DFT results

We ran GGA-PBEsol on monoclinic AlGa₃InAs₂Sb₃ [Cm, no. 8] (at 3 GPa) and found that its lowest optical phonon at the zone centre (negative if imaginary) is 31.72 cm⁻¹.